We ran PBEsol on Pd2Si (dipalladium silicide) in No. 225 and found that its energy of formation is -0.66 eV per atom. When Pd2Si (P-62m) is measured, the formation enthalpy is -240 kJ/mol (298 K).

When KAlS2 in R-3m is calculated with LDA, the energy of formation is -1.35 eV per atom.

When YScGaN3 in No. 156 is calculated with r2SCAN, the energy of formation is -1.39 eV per atom.

When PtCu in Pmma is calculated with mBEEF (remark: doubtful: it includes the strain energy of another functional's geometry), the energy of formation is -0.11 eV per atom.

When InAl3AsPSb2 in No. 8 is calculated with PBEsol+SOC (remark: doubtful: it includes the strain energy of another functional's geometry), the energy of formation is -0.19 eV per atom.

When Ag2O3 (silver sesquioxide) in No. 43 is calculated with PBEsol (remark: doubtful: two programs disagree under PBEsol), the energy of formation is -0.08 eV per atom. Experiment gives Ag2O3 (Fdd2) a formation enthalpy of 33.9 kJ/mol (298 K).

When Hf2ZrTa3Fe6 in No. 65 is calculated with r2SCAN+rVV10, the energy of formation is -0.07 eV per atom.

We ran HSE06 on ZrV4W in F-43m and found that its energy of formation is 0.00 eV per atom.

When MgTlO6I in No. 149 is calculated with HSE06, the energy of formation is -0.92 eV per atom.

When BaPtIn3 in No. 107 is calculated with TM, the energy of formation is -0.54 eV per atom.

When Ge2In2STe4 in No. 164 is calculated with rev-vdW-DF2, the energy of formation is -0.22 eV per atom.

We ran vdW-DF2 on CaCu2Ga3 in No. 191 and found that its energy of formation is -0.19 eV per atom.